Cd5PbS5Se [P3m1], at a pressure of 0.5 GPa by PBEsol0 => calculated smallest direct gap 2.256 eV
BaTaO3 [Pm-3m] by DFT (LDA) => volume 13 Å³ per atom
TiCr2NbO8 [Cmmm], cell parameters taken from TiRu2NbO8 by DFT (r2SCAN) => magnetic moment 0.4 μB per atom
cubic WO3, under biaxial strain of +2% in the (110) plane, other dimensions fixed by DFT-PBEsol => lowest optical phonon at the zone centre (negative if imaginary) -347.0 cm⁻¹
ZrSSe, sheet, +0.5% biaxial strain in its plane by DFT-PBE (remark: doubtful) => ionization energy 5.8 eV
Ti2TaVSi4 [Pmm2] by PET-OMat-S (machine-learned potential) => lowest optical phonon at the zone centre (negative if imaginary) 38.84 cm⁻¹
InGa2As3 [C2221] by GFN1-xTB (tight binding) => volume 24 Å³ per atom
wurtzite CuCl [P63mc], ε_[1-100] = -1.6%, uniaxial by r2SCANh => calculated band gap 1.9 eV; vs experiment: unstrained CuCl (F-43m): band gap 3.3 eV (approximate)
YI3, sheet by PW91 => calculated smallest direct gap 3.018 eV
CaBi2O4 [Fd-3m] by BLYP (remark: doubtful: it includes the strain energy of another functional's geometry) => energy relative to the R3m structure 34.39 meV/atom
Si3Ge2Sn [Imm2], ε_[100] = -0.8%, uniaxial by DFT-PBEsol => calculated band gap 0.2 eV
InAs [Pa-3] by DFT-PBEsol => lattice constant a 7.422 Å, density 6.165 g/cm³, mean distance to the nearest neighbour 2.622 Å; vs experiment: InAs (F-43m): density 5.66 g/cm³ (given as specific gravity)
ordered W0.5Mo0.5O3, freestanding sheet by DFT-PBE => lattice constant a 3.711 Å, lattice constant b 3.855 Å, mean distance to the nearest neighbour 1.779 Å, height between the outermost atoms 6.438 Å
RuCoNiGe6 [P3m1] by SevenNet-l3i5 (machine-learned potential) => volume 16 Å³ per atom
WTeO6, sheet by hybrid DFT (HSE06) (remark: doubtful: this k-mesh is coarse for a metal) => work function 9.8 eV
ordered InP0.5Sb0.5 [C222] by DFT-PBEsol => lowest optical phonon at the zone centre (negative if imaginary) 21.53 cm⁻¹